Calculated properties

Formula & Symmetry & Case & Functional & Result \\
\hline
cubic ordered CoSn1.5Ge0.5 & Pn-3m & - & r2SCAN meta-GGA & DOS within ~0.4 eV of E_F 0.598 states/eV per atom; highest Gamma-point phonon wavenumber of the calculated cell 227.8 cm⁻¹; energy of mixing ΔE_mix (reference states: CoSn2 and CoGe2, both in space group Fm-3m) 48.44 meV atom⁻¹ \\
trigonal Al2AsB2P3 & P3m1 & - & BEEF-vdW & calculated E_g 0.15 eV \\
Hf2Zn3Ga & Pmm2 & - & r2SCAN meta-GGA & DOS within ~0.2 eV of E_F 0.406 states/eV per atom; polarization-averaged intraband plasma energy 4.006 eV; direction-averaged ρλ 16.17 10⁻¹⁶ Ω m² \\
monoclinic ordered BaZr0.5Ti0.5O3 & C2/m & with the lattice vectors of Sr2ZrTiO6 & revPBE0 & calculated smallest valence-to-conduction band gap at the same k-point 4.824 eV \\
RhAsSe & Pca21 & on the lattice of RhAsS & DD-RSH-CAM+SOC & calculated E_g 1.38 eV \\
rhombohedral GaLaPd2 & R-3m & - & optB86b-vdW & atomic volume 20.4 A^3/atom \\
tetragonal AgCuIn2S4 & I-4 & - & HSE06 hybrid DFT & formation energy per atom -0.60 eV per atom \\
orthorhombic CdHg2Se2Te & Imm2 & with the lattice vectors of MgHg2Se2Te & PET-OMat-S (machine-learned potential) & lowest optical-branch frequency at the BZ center (negative for an imaginary mode) 20.24 cm⁻¹ \\